DFT results

nitrided SiO₂ on the (0001) and (000-1) faces of 4H-SiC, C atom (bonded to 1 H at 1.10 Å and 3 Si at 1.92 to 2.15 Å; 2.2 Å from the defect's centre; 0.9 Å into the amorphous SiO2 from the interface at the Si face (0001) of 4H-SiC) at an O vacancy (charge +2; 2.0 Å into the amorphous SiO2 from the interface at the Si face (0001) of 4H-SiC) in a stack
functional: HSE06 hybrid DFT
remark: one small model of the interface; atoms move off their sites
IAO partial charge on C in the ground state: -0.90 e